DFT results

Measurements on GaAs0.5Sb0.5 (alloy, F-43m) find a band gap of 0.81 eV. LAK gives rhombohedral ordered GaAs0.5Sb0.5 in R3m (remark: doubtful: so small a gap may close between the k-points) a theoretical bandgap energy of 0.1 eV.
DFT-HSE06 predicts that Ca2SnSiP4 in I-4 has a theoretical bandgap energy of 2.1 eV.
r2SCAN+SOC gives tetragonal titanium tantalum carbide Ti4TaC5 in I4/m (pressure: 10 GPa) a theoretical bandgap energy of 0.0 eV.
DFT-HSE06 predicts that hexagonal K6AsBi in P-6m2 ((10-10) plane strained biaxially by -0.5%) has a theoretical bandgap energy of 0.5 eV.